DFT results

Calculations on CoPt (Pmma) with HISS (remark: not the ground state) yield a density of states N(E) averaged over approximately EF ± 0.4 eV of 0.289 states/eV per atom and a max. atomic spin moment ms of 2.551 Bohr magnetons. Measurements on CoPt (CuAuI type, P4/mmm) find an ordered moment of 1.6 μB (for Co, ordered).
Calculations on CaCdCu₄O₆ (Pmm2, orthorhombic) with SCAN yield a density of states N(E) averaged over approximately EF ± 0.4 eV of 0.281 states/eV per atom.
With r2SCAN+SOC, we obtain for Ti₃AlCN (P3̄m1, trigonal) a density of states N(E) averaged over approximately EF ± 0.4 eV of 0.397 states/eV per atom.
Calculations on BAl5N4P2 (P3m1) with DFT-LDA yield a density of states N(E) averaged over approximately EF ± 0.4 eV of 0.083 states/eV per atom.